Calculated properties

| Compound | Symmetry | System | Functional | Remark | Isotropic ¹⁷⁷Hf hyperfine coupling a [MHz] | Axial ¹⁷⁷Hf hyperfine coupling b (A∥ = a + 2b) [MHz] |
|---|---|---|---|---|---|---|
| monoclinic hafnium oxide | P2_1/c | Ta–Sr defect pair (Ta_Hf–Sr_Hf), charge 0, spin 1/2, about C1 symmetry, nucleus: Hf with 7 O at 1.97 to 2.41 Å, 2.09 Å from the atom with the most spin | DD-PBE0 on HSE06 geometries | the isotropic part lacks core polarization | -23.0 | -0.99 |